At the hybrid DFT (HSE06) level, As4Ga3In3Sb2 in Cm shows a calculated band gap of 0.32 eV.
According to DFT (r2SCAN), chalcopyrite MgSiP2 in I-42d has a polycrystalline shear modulus in the Voigt-Reuss-Hill approximation of 38.43 GPa, a Hill-averaged Young's modulus of 99.38 GPa, a C11 of 130.7 GPa, a C12 of 54.85 GPa and a C13 of 66.89 GPa.
At the hybrid DFT (HSE06) level, Au2AgNiIn2 in C2 shows a V/N of 18.4 A^3/atom.
At the TASK level, YHfSbO6 in P312 shows an electron effective mass m* of 0.64 m0.